Relaxed structures from a DFT study of the reaction Co(C5H5)(CO)* → Co(C5H5)* + CO* (further dissociation; following CoCp(CO)2 → Co(C5H5)(CO)* + CO*; the grafted Co is bonded to three Al of the surface) on bare Al(111)

They can include metastable forms and reference structures, such as a clean host or a free molecule. Learned potentials proposed many of the starting structures, and made any amorphous part.

A slab (Al64C7CoH5O2), relaxed in r2SCAN+rVV10 with the first 32 atoms held:
79
Lattice="11.281 0 0 -5.6405 9.7696 0 0 0 25" pbc="T T F"
Al 0 1.628 6
Al 2.82 1.628 6
Al 5.641 1.628 6
Al 8.461 1.628 6
Al -1.41 4.071 6
Al 1.41 4.071 6
Al 4.23 4.071 6
Al 7.051 4.071 6
Al -2.82 6.513 6
Al 0 6.513 6
Al 2.82 6.513 6
Al 5.641 6.513 6
Al -4.23 8.956 6
Al -1.41 8.956 6
Al 1.41 8.956 6
Al 4.23 8.956 6
Al 1.41 0.814 8.303
Al 4.23 0.814 8.303
Al 7.051 0.814 8.303
Al 9.871 0.814 8.303
Al 0 3.257 8.303
Al 2.82 3.257 8.303
Al 5.64 3.257 8.303
Al 8.461 3.257 8.303
Al -1.41 5.699 8.303
Al 1.41 5.699 8.303
Al 4.23 5.699 8.303
Al 7.051 5.699 8.303
Al -2.82 8.141 8.303
Al 0 8.141 8.303
Al 2.82 8.141 8.303
Al 5.641 8.141 8.303
Al -0.011 4.883 10.549
Al 2.826 4.884 10.54
Al 0.008 0.021 10.641
Al 2.804 0.02 10.637
Al 5.643 0.019 10.572
Al 8.455 0.008 10.578
Al -1.39 2.431 10.591
Al 4.226 2.425 10.585
Al 7.043 2.439 10.58
Al 5.647 4.879 10.578
Al 8.46 4.88 10.576
Al -4.232 7.347 10.566
Al -1.411 7.323 10.563
Al 1.409 7.326 10.571
Al 4.23 7.329 10.566
Al 1.404 2.4 10.662
Al 1.404 4.126 12.761
Al -2.815 6.516 12.848
Al -1.391 8.939 12.841
Al 8.463 1.628 12.895
Al -1.406 4.072 12.883
Al 4.22 4.075 12.861
Al 7.055 4.076 12.881
Al -0.003 6.515 12.873
Al 2.817 6.515 12.869
Al 5.63 6.516 12.852
Al 1.408 8.95 12.88
Al 4.204 8.938 12.858
Al 5.649 1.631 12.96
Al -4.238 8.993 12.969
Al -0.041 1.623 13.132
Al 2.83 1.626 13.086
C 5.452 1.654 14.947
Co 1.42 0.89 15.058
C 1.45 2.582 15.207
H -4.269 7.694 15.236
O 1.469 3.676 15.61
C -4.245 8.65 15.738
H -2.049 9.003 16.017
O 5.298 1.643 16.085
H 4.863 9.084 16.069
C -5.387 9.346 16.247
C -3.066 9.304 16.218
C 2.162 0.628 17.006
C 0.726 0.653 17.025
H 2.812 1.342 17.486
H 0.118 1.391 17.524

A slab (Al64C7CoH5O2), relaxed in r2SCAN+rVV10 with the first 32 atoms held:
79
Lattice="11.281 0 0 -5.6405 9.7696 0 0 0 25" pbc="T T F"
Al 0 1.628 6
Al 2.82 1.628 6
Al 5.641 1.628 6
Al 8.461 1.628 6
Al -1.41 4.071 6
Al 1.41 4.071 6
Al 4.23 4.071 6
Al 7.051 4.071 6
Al -2.82 6.513 6
Al 0 6.513 6
Al 2.82 6.513 6
Al 5.641 6.513 6
Al -4.23 8.956 6
Al -1.41 8.956 6
Al 1.41 8.956 6
Al 4.23 8.956 6
Al 1.41 0.814 8.303
Al 4.23 0.814 8.303
Al 7.051 0.814 8.303
Al 9.871 0.814 8.303
Al 0 3.257 8.303
Al 2.82 3.257 8.303
Al 5.64 3.257 8.303
Al 8.461 3.257 8.303
Al -1.41 5.699 8.303
Al 1.41 5.699 8.303
Al 4.23 5.699 8.303
Al 7.051 5.699 8.303
Al -2.82 8.141 8.303
Al 0 8.141 8.303
Al 2.82 8.141 8.303
Al 5.641 8.141 8.303
Al 0.032 0.003 10.65
Al 2.787 0.009 10.63
Al 5.646 0.008 10.553
Al 8.463 0.004 10.56
Al -1.391 2.438 10.565
Al 1.417 2.442 10.637
Al 4.21 2.442 10.582
Al 7.046 2.455 10.573
Al 0.01 4.877 10.574
Al 2.813 4.883 10.577
Al 5.639 4.892 10.589
Al 8.452 4.886 10.583
Al -4.233 7.345 10.606
Al -1.422 7.315 10.557
Al 1.41 7.329 10.573
Al 4.24 7.326 10.575
Al 8.459 1.63 12.844
Al -1.394 8.931 12.779
Al 4.207 8.944 12.842
Al 5.638 1.633 12.859
Al -1.411 4.068 12.868
Al 1.412 4.114 12.939
Al 4.228 4.079 12.89
Al 7.047 4.069 12.895
Al -2.826 6.509 12.896
Al -0.009 6.529 12.865
Al 2.82 6.534 12.874
Al 5.635 6.514 12.917
Al 1.406 8.969 12.882
Al 0.049 1.631 12.972
Al 2.813 1.632 13.018
Al -4.238 8.925 13.126
C 1.313 4.427 14.916
Co 1.435 0.792 15.045
C -0.233 1.207 15.236
H 4.305 0.177 15.295
C 3.381 0.365 15.819
O 10.052 1.422 15.808
O 1.266 4.606 16.048
H 3.463 2.577 16.143
H -3.111 8.082 16.074
C 2.949 1.639 16.292
C -3.189 9.144 16.251
C 1.444 0.035 16.991
C 1.753 1.437 17.015
H -5.06 9.344 17.445
H 1.156 2.204 17.483

A slab (Al64C7CoH5O2), relaxed in r2SCAN+rVV10 with the first 32 atoms held:
79
Lattice="11.281 0 0 -5.6405 9.7696 0 0 0 25" pbc="T T F"
Al 0 1.628 6
Al 2.82 1.628 6
Al 5.64 1.628 6
Al 8.461 1.628 6
Al -1.41 4.071 6
Al 1.41 4.071 6
Al 4.23 4.071 6
Al 7.051 4.071 6
Al -2.82 6.513 6
Al 0 6.513 6
Al 2.82 6.513 6
Al 5.64 6.513 6
Al -4.23 8.956 6
Al -1.41 8.956 6
Al 1.41 8.956 6
Al 4.23 8.956 6
Al 1.41 0.814 8.303
Al 4.23 0.814 8.303
Al 7.051 0.814 8.303
Al 9.871 0.814 8.303
Al 0 3.257 8.303
Al 2.82 3.257 8.303
Al 5.64 3.257 8.303
Al 8.461 3.257 8.303
Al -1.41 5.699 8.303
Al 1.41 5.699 8.303
Al 4.23 5.699 8.303
Al 7.051 5.699 8.303
Al -2.82 8.141 8.303
Al 0 8.141 8.303
Al 2.82 8.141 8.303
Al 5.64 8.141 8.303
Al -0.002 0.006 10.541
Al -4.223 7.318 10.55
Al 1.428 2.448 10.587
Al 4.222 2.418 10.637
Al 7.035 2.431 10.566
Al -1.408 2.451 10.578
Al -2.816 4.887 10.576
Al 0.006 4.88 10.58
Al 2.804 4.877 10.573
Al 5.644 4.886 10.563
Al 1.406 7.318 10.579
Al 4.232 7.327 10.572
Al -1.41 7.35 10.591
Al -0.023 9.766 10.641
Al 2.819 9.769 10.566
Al 2.86 0.016 10.661
Al 4.234 4.095 12.842
Al 7.044 4.077 12.846
Al -4.275 8.923 12.761
Al 0 1.617 12.863
Al 8.46 1.619 12.854
Al -1.419 4.07 12.881
Al -2.822 6.516 12.883
Al -0.001 6.515 12.896
Al 2.827 6.514 12.881
Al 5.641 6.51 12.874
Al 1.438 8.941 12.857
Al 4.23 8.952 12.87
Al 5.611 1.602 12.971
Al 1.402 4.08 12.959
Al 2.815 1.637 13.088
Al -1.385 8.924 13.132
C 1.484 3.884 14.944
Co 4.161 0.787 15.06
H 6.726 2.277 15.23
C -2.95 9.721 15.21
O -3.903 9.183 15.613
C 5.899 1.8 15.735
H 4.466 3.497 16.034
H 1.01 9.481 16.049
O 1.572 3.751 16.082
C 5.895 0.459 16.237
C 4.734 2.469 16.227
C 4.734 0.303 17.02
C 4.016 1.547 17.015
H 3.071 1.733 17.502
H -1.222 9.168 17.516

A slab (Al64C7CoH5O2), relaxed in r2SCAN+rVV10 with the first 32 atoms held:
79
Lattice="11.281 0 0 -5.6405 9.7696 0 0 0 25" pbc="T T F"
Al 0 1.628 6
Al 2.82 1.628 6
Al 5.641 1.628 6
Al 8.461 1.628 6
Al -1.41 4.071 6
Al 1.41 4.071 6
Al 4.23 4.071 6
Al 7.051 4.071 6
Al -2.82 6.513 6
Al 0 6.513 6
Al 2.82 6.513 6
Al 5.641 6.513 6
Al -4.23 8.956 6
Al -1.41 8.956 6
Al 1.41 8.956 6
Al 4.23 8.956 6
Al 1.41 0.814 8.303
Al 4.23 0.814 8.303
Al 7.051 0.814 8.303
Al 9.871 0.814 8.303
Al 0 3.257 8.303
Al 2.82 3.257 8.303
Al 5.64 3.257 8.303
Al 8.461 3.257 8.303
Al -1.41 5.699 8.303
Al 1.41 5.699 8.303
Al 4.23 5.699 8.303
Al 7.051 5.699 8.303
Al -2.82 8.141 8.303
Al 0 8.141 8.303
Al 2.82 8.141 8.303
Al 5.641 8.141 8.303
Al -0.002 0.006 10.54
Al -4.223 7.318 10.549
Al 1.427 2.448 10.586
Al 4.222 2.418 10.637
Al 7.035 2.431 10.566
Al -1.408 2.451 10.578
Al -2.815 4.886 10.576
Al 0.007 4.88 10.581
Al 2.803 4.877 10.572
Al 5.645 4.886 10.562
Al 1.406 7.318 10.578
Al 4.232 7.326 10.571
Al -1.411 7.35 10.591
Al -0.022 9.766 10.642
Al 2.819 9.768 10.565
Al 2.86 0.016 10.662
Al 4.236 4.096 12.84
Al 7.046 4.072 12.848
Al -4.275 8.922 12.76
Al 0.002 1.617 12.861
Al 8.463 1.617 12.851
Al -1.417 4.069 12.881
Al -2.823 6.514 12.883
Al -0.001 6.513 12.895
Al 2.827 6.513 12.88
Al 5.641 6.509 12.873
Al 1.439 8.941 12.857
Al 4.231 8.951 12.87
Al 5.611 1.602 12.973
Al 1.404 4.076 12.962
Al 2.818 1.638 13.088
Al -1.384 8.921 13.13
C 1.469 3.877 14.948
Co 4.164 0.786 15.057
H 6.752 2.232 15.239
C -2.957 9.735 15.203
O -3.913 9.203 15.607
C 5.913 1.772 15.74
H 4.504 3.492 16.022
O 1.549 3.739 16.086
H 0.989 9.444 16.07
C 5.885 0.435 16.249
C 4.755 2.462 16.222
C 4.717 0.302 17.027
C 4.017 1.556 17.01
H 3.072 1.758 17.489
H -1.258 9.174 17.524

A slab (Al64C7CoH5O2), relaxed in r2SCAN+rVV10 with the first 32 atoms held:
79
Lattice="11.281 0 0 -5.6405 9.7696 0 0 0 25" pbc="T T F"
Al 0 1.628 6
Al 2.82 1.628 6
Al 5.641 1.628 6
Al 8.461 1.628 6
Al -1.41 4.071 6
Al 1.41 4.071 6
Al 4.23 4.071 6
Al 7.051 4.071 6
Al -2.82 6.513 6
Al 0 6.513 6
Al 2.82 6.513 6
Al 5.641 6.513 6
Al -4.23 8.956 6
Al -1.41 8.956 6
Al 1.41 8.956 6
Al 4.23 8.956 6
Al 1.41 0.814 8.303
Al 4.23 0.814 8.303
Al 7.051 0.814 8.303
Al 9.871 0.814 8.303
Al 0 3.257 8.303
Al 2.82 3.257 8.303
Al 5.64 3.257 8.303
Al 8.461 3.257 8.303
Al -1.41 5.699 8.303
Al 1.41 5.699 8.303
Al 4.23 5.699 8.303
Al 7.051 5.699 8.303
Al -2.82 8.141 8.303
Al 0 8.141 8.303
Al 2.82 8.141 8.303
Al 5.641 8.141 8.303
Al 5.624 0.011 10.55
Al 7.075 2.467 10.545
Al -0.008 0.015 10.605
Al 2.806 0.021 10.649
Al 8.425 0.013 10.592
Al 1.425 2.433 10.638
Al 4.219 2.444 10.616
Al -1.399 2.451 10.558
Al -2.824 4.899 10.573
Al 0.004 4.863 10.554
Al 2.797 4.883 10.581
Al 5.633 4.917 10.569
Al -1.422 7.313 10.554
Al 1.384 7.341 10.593
Al 4.201 7.343 10.587
Al 7.025 7.341 10.576
Al 8.551 1.692 12.834
Al 5.819 1.871 12.837
Al 0.009 6.399 12.823
Al -0.029 1.647 12.902
Al -1.398 4.086 12.864
Al 4.246 4.149 12.869
Al 7.084 4.172 12.881
Al -2.872 6.472 12.901
Al 2.764 6.56 12.906
Al 5.59 6.557 12.902
Al -1.513 8.718 12.865
Al -4.289 8.918 12.892
Al 4.138 8.976 12.897
Al 1.477 4.01 12.951
Al 1.3 9.026 12.975
Al 3.188 1.48 13.193
C 1.397 0.969 14.289
Co 5.208 0.294 14.353
C 1.57 3.901 14.945
O 1.351 0.812 15.489
C 6.483 0.121 15.98
C 5.807 1.374 16.024
H 6.274 2.347 16.035
H 0.055 7.795 16.012
C -0.143 8.856 16.022
H 1.913 9.749 15.962
C 4.406 1.113 16.089
O 1.613 3.764 16.08
H -2.377 8.967 16.149
C -1.424 9.468 16.089
H 3.619 1.847 16.184

A slab (Al64C7CoH5O2), relaxed in r2SCAN+rVV10 with the first 32 atoms held:
79
Lattice="11.281 0 0 -5.6405 9.7696 0 0 0 25" pbc="T T F"
Al 0 1.628 6
Al 2.82 1.628 6
Al 5.641 1.628 6
Al 8.461 1.628 6
Al -1.41 4.071 6
Al 1.41 4.071 6
Al 4.23 4.071 6
Al 7.051 4.071 6
Al -2.82 6.513 6
Al 0 6.513 6
Al 2.82 6.513 6
Al 5.641 6.513 6
Al -4.23 8.956 6
Al -1.41 8.956 6
Al 1.41 8.956 6
Al 4.23 8.956 6
Al 1.41 0.814 8.303
Al 4.23 0.814 8.303
Al 7.051 0.814 8.303
Al 9.871 0.814 8.303
Al 0 3.257 8.303
Al 2.82 3.257 8.303
Al 5.64 3.257 8.303
Al 8.461 3.257 8.303
Al -1.41 5.699 8.303
Al 1.41 5.699 8.303
Al 4.23 5.699 8.303
Al 7.051 5.699 8.303
Al -2.82 8.141 8.303
Al 0 8.141 8.303
Al 2.82 8.141 8.303
Al 5.641 8.141 8.303
Al 2.804 4.887 10.549
Al 5.645 0 10.596
Al 8.464 0.004 10.559
Al -1.411 2.449 10.586
Al 1.411 2.445 10.588
Al 4.229 2.448 10.597
Al 7.05 2.444 10.589
Al -2.82 4.885 10.585
Al -0.002 4.876 10.586
Al 5.646 4.893 10.556
Al -1.423 7.335 10.59
Al 1.408 7.32 10.555
Al 4.229 7.328 10.56
Al 7.042 7.339 10.571
Al -2.835 9.758 10.604
Al 5.645 9.755 10.564
Al 4.226 4.107 12.84
Al -0.021 1.614 12.869
Al 8.47 1.621 12.888
Al -1.425 4.07 12.897
Al 1.401 4.088 12.936
Al 7.043 4.089 12.885
Al -2.849 6.497 12.881
Al 0.003 6.509 12.873
Al 2.818 6.524 12.856
Al 5.618 6.51 12.855
Al 1.425 8.946 12.862
Al 4.21 8.945 12.854
Al 2.776 1.654 12.964
Al 5.687 1.665 12.951
Al -4.259 8.939 12.965
Al -1.413 8.881 12.969
Co 4.252 0.804 14.535
C 1.345 4.233 14.929
C -4.694 8.686 14.901
H 6.403 1.944 16.034
O 6.332 8.54 16.011
C 5.452 1.437 16.1
O 1.349 4.288 16.074
H 0.393 9.045 16.149
C 5.257 0.026 16.175
C 4.174 2.063 16.19
H 3.988 3.126 16.182
C 3.188 1.04 16.302
C -1.781 9.55 16.294
H 2.125 1.195 16.405
H -2.244 8.58 16.388

A slab (Al64C7CoH5O2), relaxed in r2SCAN+rVV10 with the first 32 atoms held:
79
Lattice="11.281 0 0 -5.6405 9.7696 0 0 0 25" pbc="T T F"
Al 0 1.628 6
Al 2.82 1.628 6
Al 5.641 1.628 6
Al 8.461 1.628 6
Al -1.41 4.071 6
Al 1.41 4.071 6
Al 4.23 4.071 6
Al 7.051 4.071 6
Al -2.82 6.513 6
Al 0 6.513 6
Al 2.82 6.513 6
Al 5.641 6.513 6
Al -4.23 8.956 6
Al -1.41 8.956 6
Al 1.41 8.956 6
Al 4.23 8.956 6
Al 1.41 0.814 8.303
Al 4.23 0.814 8.303
Al 7.051 0.814 8.303
Al 9.871 0.814 8.303
Al 0 3.257 8.303
Al 2.82 3.257 8.303
Al 5.64 3.257 8.303
Al 8.461 3.257 8.303
Al -1.41 5.699 8.303
Al 1.41 5.699 8.303
Al 4.23 5.699 8.303
Al 7.051 5.699 8.303
Al -2.82 8.141 8.303
Al 0 8.141 8.303
Al 2.82 8.141 8.303
Al 5.641 8.141 8.303
Al 7.078 2.448 10.548
Al 1.387 2.454 10.544
Al -1.408 2.439 10.571
Al 4.227 2.421 10.569
Al 2.817 4.834 10.612
Al -2.799 4.902 10.558
Al 0.003 4.88 10.577
Al 5.628 4.851 10.598
Al -1.413 7.337 10.589
Al 1.414 7.301 10.58
Al 4.236 7.276 10.587
Al -2.832 9.747 10.596
Al 2.829 9.743 10.559
Al 5.629 9.734 10.554
Al 0.009 9.756 10.597
Al 7.048 7.282 10.667
Al 2.537 1.619 12.841
Al 5.92 1.63 12.837
Al 7.15 4.12 12.82
Al -0.089 1.602 12.868
Al 8.54 1.622 12.882
Al -1.416 4.12 12.872
Al 1.307 4.131 12.931
Al 2.842 6.436 12.908
Al -0.025 6.619 12.901
Al -4.317 8.926 12.871
Al 1.477 8.914 12.85
Al 4.201 8.91 12.864
Al 4.236 3.855 13.037
Al 5.591 6.412 12.981
Al -2.764 6.61 12.956
Al -1.384 9.242 13.033
Co 4.235 1.691 14.355
C 7.054 7.217 14.419
C 0.974 4.349 14.885
O 7.032 7.318 15.609
H 5.975 0.146 16.01
C 3.765 0.516 16.01
C 5.156 0.849 16.02
C 3.023 1.73 16.048
O 0.842 4.44 16.024
H -2.297 9.29 16.026
H 1.948 1.811 16.087
C 5.271 2.264 16.064
C 3.952 2.813 16.078
H 6.191 2.828 16.093
H 3.704 3.86 16.158

A slab (Al64C7CoH5O2), relaxed in r2SCAN+rVV10 with the first 32 atoms held:
79
Lattice="11.281 0 0 -5.6405 9.7696 0 0 0 25" pbc="T T F"
Al 0 1.628 6
Al 2.82 1.628 6
Al 5.64 1.628 6
Al 8.461 1.628 6
Al -1.41 4.071 6
Al 1.41 4.071 6
Al 4.23 4.071 6
Al 7.051 4.071 6
Al -2.82 6.513 6
Al 0 6.513 6
Al 2.82 6.513 6
Al 5.64 6.513 6
Al -4.23 8.956 6
Al -1.41 8.956 6
Al 1.41 8.956 6
Al 4.23 8.956 6
Al 1.41 0.814 8.303
Al 4.23 0.814 8.303
Al 7.051 0.814 8.303
Al 9.871 0.814 8.303
Al 0 3.257 8.303
Al 2.82 3.257 8.303
Al 5.64 3.257 8.303
Al 8.461 3.257 8.303
Al -1.41 5.699 8.303
Al 1.41 5.699 8.303
Al 4.23 5.699 8.303
Al 7.051 5.699 8.303
Al -2.82 8.141 8.303
Al 0 8.141 8.303
Al 2.82 8.141 8.303
Al 5.64 8.141 8.303
Al 4.216 2.456 10.548
Al 1.418 7.299 10.546
Al 5.657 0.008 10.557
Al 8.476 0.001 10.595
Al 9.859 2.439 10.59
Al 1.408 2.455 10.584
Al 7.068 2.461 10.596
Al -2.811 4.905 10.577
Al 0.001 4.873 10.562
Al 2.808 4.877 10.565
Al 5.66 4.916 10.56
Al -4.189 7.35 10.596
Al 4.264 7.324 10.558
Al -1.391 7.363 10.605
Al -5.602 9.767 10.579
Al 2.841 0.01 10.696
Al 5.548 1.879 12.831
Al -0.008 6.414 12.838
Al 1.566 8.719 12.839
Al 4.313 8.902 12.849
Al -0.123 1.607 12.875
Al 2.786 1.696 12.881
Al -1.482 4.007 12.901
Al 1.362 4.046 12.942
Al 4.219 4.153 12.861
Al 7.071 4.16 12.854
Al 2.877 6.443 12.86
Al 5.694 6.528 12.893
Al -2.745 6.553 12.931
Al -4.162 8.91 12.985
Al -1.184 9.072 13.035
Al 8.255 1.493 13.06
Co 6.332 0.394 14.355
C 2.116 0.478 14.485
C 1.55 3.657 14.896
O 2.122 0.525 15.672
C 7.535 0.363 16.048
O 1.681 3.434 16.012
H 1.369 7.959 16.047
C 1.047 8.99 16.033
C -0.306 9.447 16.03
H 8.614 0.351 16.076
C 5.348 1.106 16.051
C 6.705 1.528 16.057
H 4.476 1.741 16.077
H 7.052 2.55 16.079
H -1.19 8.828 16.077
